Simulation summary

[harmonic transition-state theory on optB88-vdW//rev-vdW-DF2] CH₃* + O* → CH₂* + OH* step on the (321) surface of Mo (remark: the same calculation in rev-vdW-DF2 missed its lab check on barriers): log10 of the site-normalized forward rate constant in s⁻¹ at unit coverages, 200 °C = -1.7, log10 of the site-normalized forward rate constant in s⁻¹ at unit coverages, 300 °C = 0.9, log10 of the site-normalized forward rate constant in s⁻¹ at unit coverages, 400 °C = 2.6, log10 of the reverse rate constant in s⁻¹ at 300 °C, per site at unit coverages = 7.1
[PBEsol on rescaled r2SCAN geometries] AlRu (space group Pm-3m, #221), free-standing (110) slab, 0.63 nm thick,, 3 atomic planes, ordered array of 7.9 N adatoms per nm² on the upper surface (remark: not checked against measurements): adsorption energy per N atom relative to ½ N₂ (negative = bound, no ZPE) = -0.29 eV
[rev-vdW-DF2] adsorption layer of CN on the (10-11) facet of epsilon-phase TaN with nitrogen termination, lateral cell area: 1.12 nm² (remark: not checked against measurements; lies above a mixture of thinner and denser layers in rev-vdW-DF2): average formation energy per adsorbate at a coverage of 8.9 nm⁻², relative to gas-phase CH₄, NH₃ and H₂ = 2.22 eV
[binary-encounter-Bethe (BEB) theory on Hartree-Fock orbitals with an ωB97M-V threshold] gaseous WO2Me2, name: dimethyldioxotungsten (remark: not checked against measurements; Hartree-Fock's electronic state may differ from DFT's): peak electron-impact total ionization cross section (TICS) = 12.0 Å², electron impact energy at maximum σ_ion = 85 eV